DFT results

Compound & Symmetry & System & Functional & Remark & Result \\
\hline
polar orthorhombic HfO₂ & Pca2₁ & (C_O–C_O) defect complex, charge +1, spin 1/2, on the O site with 4 Hf at a mean 2.18 Å and the O site with 4 Hf at a mean 2.18 Å, about C1 symmetry, nucleus: C with 1 C at 1.31 Å and 4 Hf at 2.26 to 2.86 Å, part of the defect, 1.31 Å from the atom with the most spin & HSE06 & the electron may be partly the host's own & isotropic ¹³C hyperfine coupling a -8.12 MHz; axial ¹³C hyperfine coupling b (A∥ = a + 2b) 22.6 MHz; net spin on the atom (in its Voronoi cell) 0.245 electrons; net s spin on the atom (in its PAW sphere) 0.002 electrons; net p spin on the atom (in its PAW sphere) 0.102 electrons \\
4H-SiC & - & (V_Si–Fᵢ) defect complex, 4H polytype, charge -3, Cs symmetry, atom: the defect's F, with 1 C as neighbours & r2SCAN & - & single-atom (Einstein) wavenumber (stiffest axis, with all other atoms held) 696 cm-1; single-atom (Einstein) wavenumber (middle axis, with all other atoms held) 237 cm-1; single-atom (Einstein) wavenumber (softest axis, with all other atoms held) 195 cm-1 \\
low quartz (SiO₂) & - & (Sn_Si–V_O) defect complex, lowest formation energy configuration for each q & HSE06 & not checked against measurements & change in formation energy at a hydrostatic volume change of -1.5% (charge 0) 10 meV; change in formation energy at a hydrostatic volume change of +1.5% (charge 0) -9 meV; change in formation energy at -2% biaxial strain in the (001) plane (charge 0) 12 meV; change in formation energy at +2% biaxial strain in the (001) plane (charge 0) -15 meV; change in formation energy at -1% strain under uniaxial stress along [100] in the most favourable orientation (charge 0) -3 meV; change in formation energy at +1% strain under uniaxial stress along [100] in the most favourable orientation (charge 0) -20 meV \\
reaction Ru(C2H5)Cp(CO)2* + O* → Ru(C2H4)Cp(CO)2* + OH* on Ru(0001) precovered with 5.0 O per nm² & - & slab cell with a surface area of 1.59 nm² & harmonic transition-state theory on r²SCAN+rVV10//rev-vdW-DF2 & the same calculation in rev-vdW-DF2 missed its lab check on clean surfaces' barriers; may be too fast, as any rise to the separated fragments isn't counted & log10 of the forward rate constant in s⁻¹ (200 °C, per site at unit coverages) -3.8; log10 of the forward rate constant in s⁻¹ (300 °C, per site at unit coverages) -1.0; log10 of the forward rate constant in s⁻¹ (400 °C, per site at unit coverages) 0.9 \\